First-principles data

According to DFT-r2SCAN, rhombohedral zinc scandium oxide (ZnScO) (R-3m) has an E$_{form}$ of -2.07 eV per atom.

At the r2SCAN+rVV10 level, Bi2PdHfSe6 (P-1) shows an E$_{form}$ of -0.70 eV per atom.

According to r2SCAN+U, orthorhombic yttrium nickel niobium oxide (YNiNbO$_{5}$) (Pbam) has an E$_{form}$ of -2.86 eV per atom.

At the DFT-r2SCAN level, tetragonal Co$_{4}$Mn$_{4}$Si$_{7}$PN$_{16}$ (P-4) shows an E$_{form}$ of -0.81 eV per atom.

According to DFT-r2SCAN, monoclinic cesium chromium selenide (Cs$_{2}$Cr$_{3}$Se$_{4}$) (Cm) has an E$_{form}$ of -0.99 eV per atom.

At the r2SCAN+U level, NaGaCr2O4 (I-42m) shows an E$_{form}$ of -1.93 eV per atom.

At the DFT-r2SCAN level, Ga6B (C2/m) shows an E$_{form}$ of 0.04 eV per atom.

At the DFT-r2SCAN level, triclinic barium molybdenum tin arsenide (Ba$_{2}$MoSnAs$_{4}$) (P-1) shows an E$_{form}$ of -0.62 eV per atom.

At the r2SCANh level, orthorhombic rhodium tungsten oxide (Rh$_{2}$WO$_{6}$) (Pnma) shows an E$_{form}$ of -1.48 eV per atom.

According to DFT-r2SCAN, trigonal neodymium europium vanadium selenide (Nd$_{2}$EuVSe$_{6}$) (P-3m1) has an E$_{form}$ of -1.64 eV per atom.

At the DFT-r2SCAN level, Ni2GeSi (P21/m) shows an E$_{form}$ of -0.36 eV per atom.

At the DFT-r2SCAN level, hexagonal zinc gallium titanium oxide (ZnGa$_{2}$TiO$_{6}$) (P6$_{3}$mc) shows an E$_{form}$ of -2.38 eV per atom.

According to DFT-r2SCAN, orthorhombic nickel silicide (NiSi$_{3}$) (Cmce) has an E$_{form}$ of -0.04 eV per atom.

According to DFT-r2SCAN, orthorhombic titanium silicide (Ti$_{2}$Si$_{5}$) (Fddd) has an E$_{form}$ of -0.30 eV per atom.

Experiment gives MgSiO3 (enstatite, Pbca) a formation enthalpy of -1548.9 kJ/mol (298 K). According to DFT-r2SCAN, monoclinic MgSiO$_{3}$ (C2/m) has an E$_{form}$ of -2.99 eV per atom.

At the DFT-r2SCAN level, tetragonal zinc manganese oxide (ZnMn$_{3}$O$_{4}$) (I-42m) shows an E$_{form}$ of -1.82 eV per atom.

At the DFT-r2SCAN level, CaTaWC (P63mc) shows an E$_{form}$ of 0.20 eV per atom.

At the DFT-r2SCAN level, rhombohedral rhenium boride (ReB$_{2}$) (R-3m) shows an E$_{form}$ of -0.44 eV per atom.

According to DFT-r2SCAN, YGa4N5 (Pmn21) has an E$_{form}$ of -0.83 eV per atom.

According to DFT-r2SCAN, hexagonal intermetallic Mn$_{3}$CoIr$_{4}$ (P6$_{3}$/mmc) has an E$_{form}$ of -0.26 eV per atom.

At the DFT-r2SCAN level, hexagonal titanium gallium boride (Ti$_{3}$GaB$_{8}$) (P6/mmm) shows an E$_{form}$ of -0.65 eV per atom.

At the DFT-r2SCAN level, trigonal ordered Cs$_{0.75}$Rb$_{0.25}$Au (P-3m1) shows an E$_{form}$ of -0.28 eV per atom.

At the DFT-r2SCAN level, orthorhombic iron silver germanide (Fe$_{2}$AgGe) (Pmn2$_{1}$) shows an E$_{form}$ of 0.25 eV per atom.

At the DFT-r2SCAN level, monoclinic zirconium carbide (Zr$_{9}$C) (C2/m) shows an E$_{form}$ of -0.19 eV per atom.